Cu4Pt5Co (space group P4/mmm, no. 123) / DFT (r2SCAN) / avg. Bader vol. (Co) 9.8 Å^3 / avg. Bader vol. (Pt) 16.9 Å^3 / avg. Bader vol. (Cu) 10.1 Å^3
NiFeCaP2 (space group I-4m2, no. 119) / DFT (r2SCAN) / avg. Bader vol. (Ca) 12.4 Å^3 / avg. Bader vol. (Fe) 11.6 Å^3 / avg. Bader vol. (Ni) 12.2 Å^3 / avg. Bader vol. (P) 18.9 Å^3